## Mn at the symmetric Σ9 (221)[1-10] tilt GB in Rh (fcc), substitutional solute on the Rh site, 4.62 atoms nm⁻²
PBEsol results
local magnetic moment on the Mn solute: 3.07 μ_B